crystal	space group	method	result
NdIrIn2	Cmcm	r²SCAN	Fermi-level DOS including spin-orbit effects 0.59 per eV per atom
Sr3Pd7Sb2	P2/m	r²SCAN	Fermi-level DOS including spin-orbit effects 0.36 per eV per atom
FeNiPt4Ga2	P4/mmm	r²SCAN	Fermi-level DOS including spin-orbit effects 0.65 per eV per atom
Hf6Zn23Si	Fm-3m	r²SCAN	Fermi-level DOS including spin-orbit effects 0.25 per eV per atom; cohesive energy E_c including the spin-orbit interaction 2.75 eV atom⁻¹
La2Co2Te	P6_3/mmc	r²SCAN	Fermi-level DOS including spin-orbit effects 0.38 per eV per atom
Y8P3NTe4	R-3m	r²SCAN	Fermi-level DOS including spin-orbit effects 0.36 per eV per atom
Rh8SbTe2	Immm	r²SCAN	Fermi-level DOS including spin-orbit effects 0.86 per eV per atom
Sc6SbAs2Te3	C2/m	r²SCAN	Fermi-level DOS including spin-orbit effects 0.41 per eV per atom
Ba2NiBi5	I4mm	r2SCAN+rVV10	Fermi-level DOS including spin-orbit effects 0.42 per eV per atom
Y5AuGa4	P4/mmm	r²SCAN	Fermi-level DOS including spin-orbit effects 0.44 per eV per atom
Ta2WSe2S4	P3m1	r2SCAN+rVV10	Fermi-level DOS including spin-orbit effects 0.45 per eV per atom
TmPtP	P-6m2	r²SCAN	Fermi-level DOS including spin-orbit effects 0.35 per eV per atom
YNiCuSn2	I-4m2	r²SCAN	Fermi-level DOS including spin-orbit effects 0.39 per eV per atom
Sr3Rh4Sn13	Pm-3n	r²SCAN	Fermi-level DOS including spin-orbit effects 0.47 per eV per atom
V2Pt9In	P4/mmm	r²SCAN	Fermi-level DOS including spin-orbit effects 0.59 per eV per atom
Th2Ni17-type Yb2Co17	-	r²SCAN	Fermi-level DOS including spin-orbit effects 1.16 per eV per atom